formula	space group	case	method	remark	result
BiInO$_3$ (bismuth indate)	R3c	-	MACE-MPA-0 (machine-learned potential)	-	enthalpy of formation -1.5 eV per atom
Sr$_2$In$_3$	Fdd2	-	PBEsol	-	density of states within about 0.2 eV of the Fermi energy 0.559 states/eV per atom; Voigt–Reuss–Hill shear modulus 21.21 GPa; VRH-averaged elastic modulus E 53.03 GPa; isotropic Poisson ratio (VRH) 0.250; longitudinal wave speed c$_L$ in a polycrystal 3.371 km/s; S-wave velocity of the polycrystalline material 1.946 km/s
half-Heusler NiMnSb	F-43m	(110) surface, 10.3 Å film	MACE-MPA-0 (machine-learned potential)	-	surface energy per unit area 1.1 J m-2
Y$_3$PSb$_2$	I4/mmm	(100) facet, 10.5 Å thick layer	r2SCAN	-	mean nearest-neighbour (NN) spacing 2.893 Å; geometric slab thickness excluding atomic radii 9.113 Å; minimum distance between any two atoms 2.766 Å
InGa$_2$Sn	P4/nmm	(101) facet, 8.2 Å thick layer	PET-OMat-S (machine-learned potential)	-	surface energy per unit area 0.3 J m-2
PtAs	P63/mmc	(10-10) surface, 10.1 Å film	r2SCAN	doubtful	density of states within about 0.2 eV of the Fermi energy 0.543 states/eV per atom
LiMnPO$_5$	P$\bar{1}$	$\mathrm{Vac_{O}}$ (q = 0) center (site 4 of 5), 32-atom supercell	HSE06	-	average outward movement of the atoms coordinating the defect site 0.836 Å; largest host-atom relaxation distance 0.856 Å
Cd$_3$ZnSe$_2$Te$_2$	Pmm2	$\mathrm{Ga_{Cd}}$ center (site 1 of 3), 1-in-12 replacement	HSE06	-	substitution energy E$_{sub}$ 1.2 eV